First-principles data

cubic spinel zinc indate was studied in AMSET without the carriers' screening of phonons (r2SCAN's bands fitted to HSE06's, with spin-orbit coupling), where its share of polar phonons in the pure crystal's scattering of electrons at 900 K equals 99 %, its ratio of the best axis's peak power factor with electrons at 900 K by AMSET to the worst axis's at that doping equals 1.0, its peak power factor with electrons at 900 K by AMSET along the best axis equals 3.1 μW/(cm K²), its conductivity with 10¹⁹ electrons per cm³ at 900 K by AMSET equals 36 S/cm and its mobility with 10¹⁹ electrons per cm³ at 900 K by AMSET equals 23 cm²/(V s). scheelite-type BaWO4 in I41/a was studied in AMSET without the carriers' screening of phonons (r2SCAN's bands fitted to HSE06's, with spin-orbit coupling), where its share of polar phonons in the pure crystal's scattering of electrons at 900 K equals 99 %, its ratio of the best axis's peak power factor with electrons at 900 K by AMSET to the worst axis's at that doping equals 3.6, its peak power factor with electrons at 900 K by AMSET along the best axis equals 2.0 μW/(cm K²), its conductivity with 10¹⁹ electrons per cm³ at 900 K by AMSET equals 0.00 S/cm and its mobility with 10¹⁹ electrons per cm³ at 900 K by AMSET equals 0.0 cm²/(V s). Within AMSET without the carriers' screening of phonons (r2SCAN's bands fitted to HSE06's, with spin-orbit coupling), ilmenite NaBiO3 in R-3 is found to have a share of polar phonons in the pure crystal's scattering of electrons at 900 K of 98 %, a ratio of the best axis's peak power factor with electrons at 900 K by AMSET to the worst axis's at that doping of 1.6, a peak power factor with electrons at 900 K by AMSET along the best axis of 2.8 μW/(cm K²), a conductivity with 10¹⁹ electrons per cm³ at 900 K by AMSET of 14 S/cm and a mobility with 10¹⁹ electrons per cm³ at 900 K by AMSET of 8 cm²/(V s). CdZnSeS in R3m was studied in AMSET without the carriers' screening of phonons (r2SCAN's bands fitted to HSE06's, with spin-orbit coupling), where its share of polar phonons in the pure crystal's scattering of electrons at 900 K equals 97 %, its ratio of the best axis's peak power factor with electrons at 900 K by AMSET to the worst axis's at that doping equals 1.0, its peak power factor with electrons at 900 K by AMSET along the best axis equals 4.5 μW/(cm K²), its conductivity with 10¹⁹ electrons per cm³ at 900 K by AMSET equals 82 S/cm and its mobility with 10¹⁹ electrons per cm³ at 900 K by AMSET equals 51 cm²/(V s). Within AMSET without the carriers' screening of phonons (r2SCAN's bands fitted to HSE06's, with spin-orbit coupling), barium digermanate (BaGe2O5) in Cmce is found to have a share of polar phonons in the pure crystal's scattering of electrons at 900 K of 97 %, a ratio of the best axis's peak power factor with electrons at 900 K by AMSET to the worst axis's at that doping of 2.0, a peak power factor with electrons at 900 K by AMSET along the best axis of 2.6 μW/(cm K²), a conductivity with 10¹⁹ electrons per cm³ at 900 K by AMSET of 15 S/cm and a mobility with 10¹⁹ electrons per cm³ at 900 K by AMSET of 9 cm²/(V s). tetragonal lanthanum vanadate was studied in AMSET without the carriers' screening of phonons (r2SCAN's bands fitted to HSE06's, with spin-orbit coupling), where its share of polar phonons in the pure crystal's scattering of electrons at 900 K equals 100 %, its ratio of the best axis's peak power factor with electrons at 900 K by AMSET to the worst axis's at that doping equals 1.2, its peak power factor with electrons at 900 K by AMSET along the best axis equals 2.2 μW/(cm K²), its conductivity with 10¹⁹ electrons per cm³ at 900 K by AMSET equals 2 S/cm and its mobility with 10¹⁹ electrons per cm³ at 900 K by AMSET equals 2 cm²/(V s). rubidium magnesium phosphide (RbMg4P3) in P4/mmm was studied in AMSET without the carriers' screening of phonons (r2SCAN's bands fitted to HSE06's, with spin-orbit coupling), where its share of polar phonons in the pure crystal's scattering of electrons at 900 K equals 98 %, its ratio of the best axis's peak power factor with electrons at 900 K by AMSET to the worst axis's at that doping equals 6.0, its peak power factor with electrons at 900 K by AMSET along the best axis equals 7.6 μW/(cm K²), its conductivity with 10¹⁹ electrons per cm³ at 900 K by AMSET equals 16 S/cm and its mobility with 10¹⁹ electrons per cm³ at 900 K by AMSET equals 10 cm²/(V s). Within AMSET without the carriers' screening of phonons (r2SCAN's bands fitted to HSE06's, with spin-orbit coupling), magnesium mercury telluride (MgHg2Te3) in Cc is found to have a share of polar phonons in the pure crystal's scattering of electrons at 900 K of 96 %, a ratio of the best axis's peak power factor with electrons at 900 K by AMSET to the worst axis's at that doping of 1.0, a peak power factor with electrons at 900 K by AMSET along the best axis of 3.8 μW/(cm K²), a conductivity with 10¹⁹ electrons per cm³ at 900 K by AMSET of 165 S/cm and a mobility with 10¹⁹ electrons per cm³ at 900 K by AMSET of 103 cm²/(V s).